DFT results

| formula | symmetry | case | method | remark | result |
|---|---|---|---|---|---|
| indium nitride | - | substitutional boron on the nitrogen site | DFT (r2SCAN) | - | shortest B–N bond length, q = +2 1.30 Å; displacement of B from the lattice site in charge state +2 2.99 Å |
| alpha-silicon nitride | - | substitutional boron on the silicon site, 6c site, 4-fold coordinated by nitrogen, average site–N distance 1.73 Å | DFT (r2SCAN) | this charge state isn't settled | shortest B–N bond length, q = +1 1.59 Å; displacement of B from the lattice site in charge state +1 0.04 Å |
| Ta3N5 | Cmcm | B on N's site, on the 4c site with 4 Ta neighbours at a mean 2.14 Å | hybrid DFT (HSE06) | - | shortest B–N bond length, q = +6 1.47 Å; displacement of B from the lattice site in charge state +6 3.20 Å; shortest B–N bond length, q = +5 1.47 Å; displacement of B from the lattice site in charge state +5 3.20 Å; shortest B–N bond length, q = +2 1.43 Å; displacement of B from the lattice site in charge state +2 2.30 Å |